Computed values

Formula & Symmetry & Case & Functional & Remark & Lowest optical phonon at the zone centre (negative if imaginary) [cm⁻¹] \\
\hline
CH4N2O & P21212 & at 1 GPa & r2SCAN+D3(BJ) & - & 89.83 \\
Mg3Hg2Se5 & I-4m2 & - & MACE-MPA-0 (machine-learned potential) & - & 15.37 \\
BaGaPd$_{2}$ & No. 59 & - & SevenNet-l3i5 (machine-learned potential) & - & 41.79 \\
Co$_{2}$RuTa & No. 123 & +2.4% axial strain in the [100] direction & PBEsol & - & 141.5 \\
Pb$_{4}$Se$_{5}$Zn & No. 166 & - & GFN1-xTB (tight binding) & - & -29.61 \\
LaO$_{12}$Ti$_{7}$ & No. 204 & - & MACE-MPA-0 (machine-learned potential) & - & -214.7 \\
C$_{28}$H$_{32}$ZnO$_{9}$ & No. 5 & - & rVV10 & doubtful: the cell isn't fully relaxed & 28.95 \\
Au$_{5}$Os$_{2}$Si & No. 55 & - & PET-OMat-S (machine-learned potential) & - & 32.57 \\
RbSbSeTe & No. 160 & - & PET-OMAD-S (machine-learned potential) & - & 54.45 \\
HgF & I4/mmm & at 1.5 GPa & rev-vdW-DF2 & - & 44.32 \\
ordered ZnS$_{0.8}$Te$_{0.2}$ & No. 82 & - & Stillinger-Weber (force field) & - & 112.9 \\
Au$_{2}$CoO$_{2}$Se$_{2}$Sr$_{2}$ & No. 139 & - & SevenNet-l3i5 (machine-learned potential) & - & -136.9 \\
PdRu$_{6}$ & No. 166 & - & PBEsol & - & 65.93 \\
V2Mn4GeSi & P4/mmm & - & PBEsol & - & 174.2 \\
AsPdRh & No. 129 & - & HISS & - & 58.68 \\
Au$_{2}$Cs$_{2}$HfSe$_{4}$ & No. 21 & - & PBEsol & - & 27.42 \\